compound & system & method & remark & result \\
\hline
oxygen vacancy near the a-La$_{2}$O$_{3}$/a-SiO$_{2}$ interface & at a depth of 1.5 Å in amorphous La$_{2}$O$_{3}$ from interface 2, 4-fold coordinated by La & TASK & one site in one model; a nearby site is lower; a lower state of another sort isn't counted; not converged with the cell's size; the same calculation in HSE06 missed its lab check & thermodynamic charge-state transition energy (+1/0) measured from the valence band top of amorphous La$_{2}$O$_{3}$ 3.34 eV \\
H_i point defect near the interface of a-La$_{2}$O$_{3}$ on a-HfO$_{2}$ & on the a-HfO$_{2}$ side, 5.2 Å from interface 1, bonds: 1 O at charge +1, 3 Hf at charge -1 & HISS & one site in one model; a metastable level in HSE06; the H stays a proton, with its electrons on the stack's own atoms; the same calculation in HSE06 missed its lab check & thermodynamic charge-state transition energy (0/-1) measured from the valence band top of amorphous La$_{2}$O$_{3}$ 1.55 eV \\